ordered Al₀.₇₅In₀.₂₅Sb in P4̄3m, cubic was studied in r2SCAN, where its a-axis length equals 6.272 angstrom.

A Br atom occupying a S lattice site (Br_S) in 2H-SnS₂ in P3̄m1, trigonal (+1.6% biaxial strain in the (0001) plane, 1/18 doping) was studied in LDA (remark: doubtful: it includes the strain energy of another functional's geometry), where its substitution energy equals -0.27 eV.

ScGeSbTe₃Se in Pm, monoclinic was studied in rev-vdW-DF2, where its mean bond length at the Te site for 3-fold coordination equals 2.924 angstrom and its mean bond length at the Se site for 3-fold coordination equals 2.716 angstrom.

CdCs₂Cl₃F in I4mm, tetragonal was studied in LDA (remark: doubtful: it includes the strain energy of another functional's geometry), where its formation energy referenced to the I4/mmm phases of Cs₂CdCl₄ and Cs₂CdF₄ equals 56.57 meV/atom.

Within LDA, a neutral Zn vacancy (next to 3 S and 1 Se) in Zn2SSe in R3m (28-atom cell) (remark: doubtful) is found to have a total spin magnetic moment of the cell of 0.000 μB.

Within HSE06, the (11-20) surface of Ba2ScTaS6 in R-3 (14.1 Å film) is found to have a VBM depth below vacuum of 6.44 eV.

Within PBE+D3(BJ), a freestanding sheet of ordered WSe₁.₅S₀.₅ in Cm, monoclinic (2 layers thick) (remark: doubtful) is found to have a VBM depth below vacuum of 5.00 eV.

A (101̄0)-oriented surface of ordered Sn₀.₅Ge₀.₅ in P6₃/mmc, hexagonal (14.2 Å slab) was studied in r2SCAN, where its electron work function equals 4.46 eV.